DFT results

formula  space group  theory  electronic density of states near the Fermi level (within about 0.4 eV) [states/eV per atom]
ordered SnS1.25Se0.25Te0.5  Pm, no. 6  HSEsol  0.149